rev-vdW-DF2 run on transition-state structure for O diffusing into the Ru(101̄1) slab, between the most stable adsorbed and absorbed (≤ 2.15 Å deep) states of O, at 1.5 atoms/nm² finished: lower of the two O vibrational frequencies perpendicular to the path (host atoms fixed) = 369 cm⁻¹, upper transverse-mode frequency of oxygen in the rigid-lattice approximation = 451 cm⁻¹
DFT-r2SCAN run on an extra O atom in amorphous Cu50Zr50, in one cell, at the most stable site, with nearby atoms Zr 2.19, Zr 2.23, Zr 2.27, Zr 2.30, Zr 2.41, Zr 2.46 Å away (remark: a learned potential made the glass) finished: lowest of the three local vibrational mode (LVM) frequencies of O in the frozen host = 286 cm⁻¹, O vibrational frequency (host atoms fixed, middle of three modes) = 369 cm⁻¹, O vibrational frequency (frozen host, highest of three modes) = 445 cm⁻¹
rev-vdW-DF2 run on activated complex for oxygen diffusion into the aluminum-terminated (100) face of NiAl, between the most stable adsorbed and absorbed (≤ 2.15 Å deep) states of O, at 1.5 atoms/nm² (remark: run without spin, though it may be magnetic) finished: lower of the two O vibrational frequencies perpendicular to the path (host atoms fixed) = 240 cm⁻¹, upper transverse-mode frequency of oxygen in the rigid-lattice approximation = 518 cm⁻¹
rev-vdW-DF2 run on atomic O on the Ni-terminated δ-Ni2Si(100) surface, lattice setting b < a < c, 1.9 × 10¹⁴ O atoms/cm², preferred site finished: smallest of the three oxygen vibration frequencies in the rigid-lattice approximation = 136 cm⁻¹, middle of the three vibrational frequencies of O (host atoms fixed) = 438 cm⁻¹, O vibrational frequency (highest of three modes, frozen lattice) = 683 cm⁻¹
DFT-r2SCAN run on one additional O atom incorporated in an amorphous Ru₈₀P₂₀ matrix, in one cell, at the highest saddle of the easiest endless path, with nearby atoms Ru 1.98, Ru 1.98, Ru 1.98, Ru 2.02, Ru 2.41 Å away (remark: a learned potential made the glass; no mode is imaginary here, as the unstable one also moves the host) finished: lowest of the three local vibrational mode (LVM) frequencies of O in the frozen host = 444 cm⁻¹, O vibrational frequency (host atoms fixed, middle of three modes) = 516 cm⁻¹, O vibrational frequency (frozen host, highest of three modes) = 595 cm⁻¹
DFT-r2SCAN run on one additional O atom incorporated in an amorphous NbN matrix, strongest binding site in one cell, Nb neighbor distances 2.09/2.15/2.25/2.39 Å (remark: a most stable site has a host atom moved to another place, and a lower one may have been missed; a learned potential made the glass) finished: lowest of the three local vibrational mode (LVM) frequencies of O in the frozen host = 249 cm⁻¹, O vibrational frequency (host atoms fixed, middle of three modes) = 360 cm⁻¹, O vibrational frequency (frozen host, highest of three modes) = 548 cm⁻¹